Simulation summary

1. ZrSn2O6 in P-31m: PET-OMAD-S (machine-learned potential) volume 12 Å³ per atom
2. trigonal K3LuTa2O8 in P-3m1, trigonal: GGA-PBEsol bulk modulus 44 GPa
3. cubic Mn8CN in Fm-3m, cubic: DFT-LDA net moment 2.2 μB per atom
4. tetragonal ordered CdS0.5Te0.5 in P-4m2, tetragonal, uniaxial strain ∥ [100]: +2.4%: HSE computed band gap 1.3 eV
5. tetragonal SnHg2MgTe4 in I-4, tetragonal: r²SCAN lowest optical phonon at the zone centre (negative if imaginary) 17.47 cm⁻¹
6. tetragonal YRu2P2 in I4/mmm, tetragonal: PET-MAD-S 1.6 (machine-learned potential) energy of formation -1.2 eV per atom
7. cubic ScRhZn4 in F-43m, cubic, uniaxial strain ∥ [001]: -1.2%: BLYP energy relative to the unstrained cell 1.212 meV/atom, uniaxial stress, positive in tension -2.177 GPa
8. trigonal CoAuCu in P3m1, trigonal: PBEsol+DMFT largest lasting moment of a d shell in the paramagnet 1.521 μB, largest instantaneous moment of a d shell 1.830 μB, mass enhancement of the quasiparticles 5.893
9. monoclinic K2ThI2Br4 in C2/m, monoclinic: rVV10 volume 42 Å³ per atom
10. AuAg2 in C2/m, -1.5% biaxial strain in the (001) plane: CHGNet 0.3.0 (machine-learned potential) energy relative to the unstrained cell 1.928 meV/atom, mean in-plane stress, positive in tension -1.175 GPa
11. rhombohedral CaInSCl in R3m, rhombohedral: rVV10 elastic constant C13 14.59 GPa, elastic constant C33 31.72 GPa, elastic constant C44 8.19 GPa, Poisson's ratio (Hill average) 0.295
12. tetragonal BaMn2SbAs in I4mm, tetragonal: HSE (remark: not the ground state; doubtful: it relaxed to a cell whose proportions differ from the given one's by over 8%) transverse speed of sound in a polycrystal 1.843 km/s, elastic Debye temperature 203.3 K
13. orthorhombic Pt5PdGe2Si in Amm2, orthorhombic: GGA-PBEsol volume 15 Å³ per atom
14. trigonal Ta5VCN5 in P3m1, trigonal: SevenNet-0 (machine-learned potential) lowest optical phonon at the zone centre (negative if imaginary) 40.99 cm⁻¹
15. Li2BeSiTe4 in I-4: GGA-PBEsol energy of formation -0.5 eV per atom
16. tetragonal AgIn in P4/nmm, tetragonal: GGA-PBEsol lattice constant a 3.089 Å, lattice constant c 8.536 Å, density 9.080 g/cm³, mean distance to the nearest neighbour 2.926 Å
17. orthorhombic VIr, -1.5% [100] uniaxial strain, lateral dimensions fixed: HSEsol (remark: without LO-TO splitting) top optical phonon 415 cm⁻¹
18. In2Al2NP3 in P3m1: LAK computed band gap 0.0 eV
19. trigonal TiV2MoN4 in P3m1, trigonal: r²SCAN elastic constant C33 807.6 GPa, elastic constant C44 240.2 GPa, Poisson's ratio (Hill average) 0.226, longitudinal speed of sound in a polycrystal 9.636 km/s, transverse speed of sound in a polycrystal 5.733 km/s, elastic Debye temperature 902.4 K
20. SrPt2Zn3 in P6/mmm, +1.12% shear strain between [11-20] and [1-100]: GGA-PBEsol lowest optical phonon at the zone centre (negative if imaginary) 85.02 cm⁻¹
21. tetragonal RhPdAs in P4/nmm, tetragonal: HSE elastic constant C33 327.5 GPa, elastic constant C44 35.02 GPa, Poisson's ratio (Hill average) 0.355, longitudinal speed of sound in a polycrystal 4.882 km/s, transverse speed of sound in a polycrystal 2.312 km/s, elastic Debye temperature 311.8 K
22. Mg3Zn2Te5 in I-4m2, +2.25% uniaxial strain along [001]: DFT-LDA computed smallest direct gap 1.607 eV
23. tetragonal CsKNa2Se2 in P4mm, tetragonal, with the lattice vectors of CsKNa2S2: mBJ computed smallest direct gap 4.387 eV
24. orthorhombic ZrGeO4 in Cmmm, orthorhombic, -0.8% (010) biaxial strain: GGA-PBEsol computed band gap 1.5 eV